a near-interface C vacancy at nitrided SiO2 on the polar faces of 4H-SiC (3.8 Å into the 4H-SiC from interface 1, the Si face, (0001), of 4H-SiC against nitrided SiO2, at a site bonded to 4 Si) was studied in TASK (remark: one site in one model; shallow levels aren't counted), where its q(EF = E_VBM), 4H-SiC equals 2 e and its q(EF = EC), 4H-SiC equals -2 e. Within r²SCAN, an interstitial O atom close to the interface between Al2O3 and 4H-SiC(0001) (0.5 Å from interface 2 on the amorphous Al2O3 side, C face (000-1) of 4H-SiC, q = 0: 3 Al bonds, q = -2: 4 Al bonds) (remark: one site in one model; shallow levels aren't counted; includes a wider rearrangement of the stack; the defect moves or rebonds away from this site; its depth differs with its charge) is found to have a q(EF = E_VBM), 4H-SiC of 0.00 e and a q(EF = EC), 4H-SiC of -2 e.